| Formula | Case | Functional | Remark | Result |
|---|---|---|---|---|
| Si2H6 adsorbed on Si-terminated NiSi2(111) precovered with 5.2 CH2CHCH2 per nm² | 1.15 nm² cell | optB88-vdW//rev-vdW-DF2 | the same calculation in rev-vdW-DF2 missed its lab check on clean surfaces; the surface itself rearranges; the layer rearranges into a lower form than its reference; the search may have missed a lower arrangement of the layer | adsorption energy E_ads (negative = bound) -0.58 eV; change in E_ads with respect to the pristine surface (positive = less strongly bound) -0.14 eV |
| non-crystalline InGaZnO₄ formed by cooling at 3 kelvin per picosecond | Zn atom (bonded to 4 O; 2.89 Å from the defect) at an O vacancy with one H 2.9 Å away (charge -1; as H on metal; the missing O was bonded to 3 In; the metals nearest to the vacant site are In at 1.9 Å, In at 1.9 Å, In at 2.0 Å, Zn at 2.9 Å and Ga at 3.5 Å) | DFT (r2SCAN) | such values missed their lab check; a learned potential made the glass; metals trap two of the electrons, and in HSE06 such forms are almost never as stable as charge +1; includes a lasting rearrangement of the glass | ⁶⁷Zn NMR quadrupolar coupling parameter C_Q 18.9 MHz; asymmetry parameter of the nuclear quadrupole interaction 0.73 |
| decomposition of surface-bound CH₃CH₂OH to surface-bound CH₃CH₂O and H on Mo(110) with 10.7 coadsorbed CO per nm² | 1.12 nm² of surface per periodic cell | RPBE//rev-vdW-DF2 | any barrier to entering the layer is left out | apparent activation energy relative to the gas-phase reactant 1.67 eV |
| amorphous InGaZnO_x (In/Ga/Zn molar ratio 2/1/3) | In atom (neighbours O at 2.10, 2.14, 2.15 and 2.20 Å; H at 1.84 Å; nearest metal Zn at 3.00 Å; 1.84 Å from the defect) at interstitial H (charge -1; as H on metal; nearest metals In at 1.8 Å, Ga at 1.9 Å, Zn at 2.5 Å, Zn at 3.2 Å and In at 3.3 Å) | HSE06 on r2SCAN geometries | such values missed their lab check, which had only other elements; a learned potential made the glass; usually not the lowest form at this charge; includes a lasting rearrangement of the glass | C_Q(¹¹⁵In) 330 MHz; asymmetry parameter of the nuclear quadrupole interaction 0.25 |